According to r2SCAN, the vanadium molybdenum silicide VMo₂Si [Ama2] has an electronic DOS at the Fermi energy of 0.46 per eV per atom.

At the r2SCAN level, the Zr-Pd-Al compound ZrPd₅Al₄ [P4/mmm] shows an electronic DOS at the Fermi energy of 0.42 per eV per atom.

At the r2SCAN level, the Ca-Sn compound Ca₅Sn [Cmmm] shows an electronic DOS at the Fermi energy of 0.59 per eV per atom.

At the r2SCAN level, the Mg-In-Sn compound Mg₂InSn [P4/mmm] shows an electronic DOS at the Fermi energy of 0.37 per eV per atom.

According to r2SCAN, the Zr-Ru-Rh-Al compound ZrRuRhAl [F4̄3m] has an electronic DOS at the Fermi energy of 0.046 per eV per atom.

At the r2SCAN level, the Mo-Fe-Ir compound MoFeIr₆ [P4/mmm] shows an electronic DOS at the Fermi energy of 0.58 per eV per atom.

According to r2SCAN, the Sc-Ir-Zn compound Sc₄Ir₃Zn [I4/mmm] has an electronic DOS at the Fermi energy of 0.39 per eV per atom.

At the r2SCAN level, the Sc-Hf-In compound Sc₉HfIn₂ [P4/mmm] shows an electronic DOS at the Fermi energy of 0.74 per eV per atom.